DFT results

compound; symmetry; theory; remark; alloy formation enthalpy from the P4/mmm parent compounds Ru2CuAl3 and Co2CuAl3 [meV/atom]
Co3RuCu2Al6; I4mm; PBEsol; doubtful; 9.051
Al3CoCuRu; I4/mmm; AM05; doubtful: it includes the strain energy of another functional's geometry; 9.951